First-principles data

## monoclinic MnPtS₄ (manganese platinum sulfide) (C2/m)
HSE06 hybrid DFT results
highest spin moment of any atom: 3.490 Bohr magnetons

## orthorhombic ordered HgSe₀.₆Te₀.₄ (Imm2)
Stillinger-Weber (force field) results
remark: without LO-TO splitting
maximum zone-center phonon frequency (no LO-TO splitting): 210 cm-1

## tetragonal HfCo₄Ge₆ (hafnium cobalt germanide) (I4̄2m), -0.5% [110] uniaxial strain
MACE-MPA-0 (machine-learned potential) results
ΔE vs. the undeformed cell: 0.144 meV per atom
uniaxial normal stress (compression negative): -0.633 GPa

## rhombohedral NaInO₂ (sodium indium oxide) (R3̄m), -0.8% [11̄00] uniaxial strain
PBEsol+D3 results
volume: 12.3 Å^3/atom

## tetragonal Zn₃P₂, at 20 gigapascals
rMS-RPBEl results
calculated E_g^dir: 0.310 eV
observed: Zn3P2 (P42/nmc) at ambient pressure: band gap = 1.5 eV

## NiCl2 (P21/c)
rVV10 results
remark: doubtful: it relaxed to a cell whose proportions differ from the given one's by over 8%
Hill-averaged shear modulus G_H: 11.08 GPa
isotropic Young's modulus in the Voigt–Reuss–Hill (VRH) scheme: 29.22 GPa
VRH Poisson's ratio: 0.319

## ScBiGa2O6 (P-3)
mBEEF results
m_h* (harmonic average over directions): 2.668 m0

## tetragonal ordered CoNiGe₀.₅Si₀.₅ (P4mm)
DFT (PBEsol) results
net magnetization: 0.11 μB per atom